compound, space group, case, functional, remark, result
β-Si3N4(0001) with 6.0 NH2 and 6.0 NH per nm², -, "surface N atom (bonded to 2 H, and to C of the adsorbate; 1.8 Å above the adsorbate-free surface's top heavy atom) beside reacted HCHO (turned into CH4NO (with NH2 from the slab, on Si)), coverage 0.67 per nm²", r2SCAN+rVV10, other products may be lower, shortest bond length N-H 1.01 Å; longest bond length N-H 1.02 Å; bond length N-C (to the adsorbate) 1.43 Å
CaNi2Si2, I4/mmm, r2SCAN structure, PBEsol + Boltzmann transport with a constant mean free path, the same calculation in r2SCAN missed its lab check, ordinary weak-field Hall coefficient at 295 K (negative if electron-like) (field along a) 0.183 ×10⁻¹⁰ m³/C; ordinary weak-field Hall coefficient at 295 K (negative if electron-like) (field along c) 0.973 ×10⁻¹⁰ m³/C; ordinary weak-field Hall coefficient at 295 K (negative if electron-like) (averaged over directions) 0.446 ×10⁻¹⁰ m³/C